Co<sub>2</sub>PtNi [Pmmm, #47] by vdW-DF-cx -> E<sub>form</sub> -0.02 eV/atom
Ge4S6TeSe [Pm] by PET-MAD-S 1.6 (machine-learned potential) (remark: doubtful: it includes the strain energy of another functional's geometry) -> E<sub>form</sub> -0.19 eV/atom
CaCdF4 [Cmmm] by r2SCAN (remark: doubtful: it includes the strain energy of another functional's geometry) -> E<sub>form</sub> -3.31 eV/atom
Re<sub>5</sub>As<sub>4</sub> [I4/m, #87] by AM05 -> E<sub>form</sub> 0.17 eV/atom
Ba<sub>3</sub>Ti<sub>2</sub>NbO<sub>9</sub> [Cmmm, #65] by PBEsol -> E<sub>form</sub> -3.12 eV/atom
PtPd<sub>2</sub>Ni<sub>3</sub>Si<sub>3</sub> [Pm, #6] by r²SCAN+rVV10 (remark: doubtful: it includes the strain energy of another functional's geometry) -> E<sub>form</sub> -0.57 eV/atom
Fe<sub>3</sub>NiB<sub>4</sub> [Pm, #6] by SevenNet-0 (machine-learned potential) -> E<sub>form</sub> -0.39 eV/atom
Pb<sub>2</sub>ZnO<sub>3</sub> [Immm, #71] by PBE -> E<sub>form</sub> -0.97 eV/atom